- orthorhombic Al3PtNbTi (No. 38): OFR2 formation energy -0.65 eV per atom